Calculated properties

formula & symmetry & system & method & result \\
\hline
Zr3SiSe & Cmcm, orthorhombic & - & DFT-PBEsol & N(E) within ~0.2 eV of EF 0.584 states/eV per atom; shear modulus (VRH average) 51.53 GPa; Hill-averaged Young's modulus 136.0 GPa; Poisson's ratio (Voigt–Reuss–Hill average) 0.320; longitudinal sound velocity vl (polycrystalline) 5.566 km s⁻¹; speed of sound (shear waves, polycrystal) 2.865 km s⁻¹ \\
intermetallic Ta7Cr & Cmmm, orthorhombic & - & optB88-vdW & N(E) within ~0.2 eV of EF 1.318 states/eV per atom \\
iridium nickel magnesium boride IrNi2MgB & P4/mmm, tetragonal & - & OFR2 & N(E) within ~0.2 eV of EF 0.205 states/eV per atom \\
intermetallic TaPd2Cu & I4/mmm, tetragonal & - & vdW-DF3-opt2 & N(E) within ~0.2 eV of EF 0.528 states/eV per atom; mean Fermi velocity ⟨vF⟩ 2.756 10⁵ m/s \\
Nb2Pt & I4/mcm & -0.8% biaxial strain in the (001) plane & DFT (LDA) & N(E) within ~0.2 eV of EF 0.987 states/eV per atom \\
Rh2Sb & Fm-3m & - & AM05 & N(E) within ~0.2 eV of EF 0.418 states/eV per atom; mean Fermi velocity ⟨vF⟩ 7.077 10⁵ m/s \\
tantalum molybdenum silicide TaMoSi2 & Pmm2, orthorhombic & - & r²SCAN+rVV10 & N(E) within ~0.2 eV of EF 0.510 states/eV per atom; mean Fermi velocity ⟨vF⟩ 4.643 10⁵ m/s; isotropically averaged Drude plasma energy 4.962 eV; ρ0λ averaged over transport directions 11.00 10⁻¹⁶ Ω m² \\
intermetallic RuCo2Ag & P3m1, trigonal & at p = 3 GPa & DFT (LDA) & N(E) within ~0.2 eV of EF 0.974 states/eV per atom; mean Fermi velocity ⟨vF⟩ 3.094 10⁵ m/s; electron spin polarization in an energy window around EF -2.70 %; largest local spin magnetic moment μ_spin 1.621 Bohr magnetons \\
strontium lead copper phosphide SrPbCu2P2 & P-3m1, trigonal & at the lattice parameters of SrPbCu2As2 & DFT (LDA) & N(E) within ~0.2 eV of EF 0.205 states/eV per atom \\
intermetallic TiPtAl & P63/mmc, hexagonal & ε_[11-20] = +2.4%, uniaxial & DFT-HSE06 & N(E) within ~0.2 eV of EF 0.487 states/eV per atom; strain energy Es 6.768 meV/atom; axial stress under uniaxial loading (tensile positive) 5.638 GPa \\
TiP-type molybdenum monocarbide & - & at the lattice parameters of MoN & DFT (LDA) & N(E) within ~0.2 eV of EF 0.330 states/eV per atom \\
WMoSn & I4/mmm & -1% biaxial strain in the (001) plane & DFT-PBEsol & N(E) within ~0.2 eV of EF 0.333 states/eV per atom; strain energy Es 3.791 meV/atom; average in-plane stress (tensile positive) -3.393 GPa \\